Computed values

[AM05] YZrIr2Al [#119]: electronic DOS in a window of about ±0.2 eV centered on the Fermi energy = 0.733 states/eV per atom
[r2SCAN] Ca2PtAuP2 [#187]: atomic volume = 20.4 Å3/atom
[LDA] YHf2Al6 [P6/mmm]: formation energy per atom = -0.41 eV per atom
[BEEF-vdW] Hf2SnSiO8 [#35]: VRH shear modulus G = 111.3 GPa, E_VRH = 283.1 GPa, Voigt-Reuss-Hill Poisson ratio ν_VRH = 0.272, polycrystalline longitudinal sound velocity = 6.826 km s⁻¹, transverse sound velocity vt of the polycrystalline aggregate = 3.820 km s⁻¹
[r2SCAN] Sc5YN6 [#47]: formation energy per atom = -2.15 eV per atom
[revPBE0] cubic GaN, [111] axis strained uniaxially by +1.5%: calculated smallest direct gap = 3.604 eV [experiment: unstrained GaN (zincblende, F-43m): band gap 3.3 eV (0 K, direct)]
[PBE0] NiGa2S4 [#12]: largest local magnetic moment (spin contribution) = 1.562 Bohr magnetons
[PBEsol] InBr [#63] (remark: without LO-TO splitting): top zone-centre optical mode = 100 1/cm
[r2SCAN+D4] Hg2Te2SeS3 [#8]: electron band mass = 0.29 m_0
[PET-MAD-S 1.6 (machine-learned potential)] Ir5Pt3 [#123], under 5 GPa pressure: atomic volume = 14.4 Å3/atom
[r2SCAN+rVV10] Mn2Fe4Al3In3 [#139]: formation energy per atom = 0.03 eV per atom
[LDA] Ti2HfC3 [#71]: electronic DOS in a window of about ±0.2 eV centered on the Fermi energy = 0.150 states/eV per atom
[MACE-MPA-0 (machine-learned potential)] HgZn3S2Se2 [Pm], +3% uniaxial strain along [100], other dimensions held: lowest q = 0 optical phonon frequency ν_opt (minus sign if imaginary) = 32.09 1/cm
[PET-MAD-S 1.6 (machine-learned potential)] Cd2Zn2SeS3 [#5]: lowest q = 0 optical phonon frequency ν_opt (minus sign if imaginary) = 61.60 1/cm
[LDA] GaAlAs2 [R-3m] (remark: without LO-TO splitting): top zone-centre optical mode = 236 1/cm
[HISS] RbYIn2I6 [#146]: calculated smallest direct gap = 3.119 eV